Calculations on rhombohedral AgIr2Sc4 (space group No. 166) with DFT-r2SCAN yield a minimum scandium–iridium bond distance d_min of 2.69 Å and a minimum scandium–silver bond distance d_min of 2.86 Å.